{"formula": "Ba3Zn2P4", "sg": "C2/m", "xc": "DFT-HSE06", "calculated direct band gap [eV]": 0.35, "ρ_calc [g/cm³]": 4.75, "E_hull (compound itself excluded from the hull) [meV per atom]": 5}
{"formula": "Sr4Se3", "sg": "#166", "xc": "r²SCAN+rVV10", "total magnetic moment per atom [μB per atom]": 0.00}
{"formula": "Y5TeS5", "sg": "#12", "xc": "the bands' velocities (r²SCAN, with PBEsol's spin-orbit correction)", "plasma frequency (r2SCAN, with any SOC correction) [eV]": 4.03}
{"formula": "NiTa2O6", "sg": "#136", "xc": "Meep, on r²SCAN with the gap of HSE06", "wire-grid polarizer extinction ratio at 365 nm [dB]": 0.1, "wire grid polarizer transmission (365 nm) [%]": 96}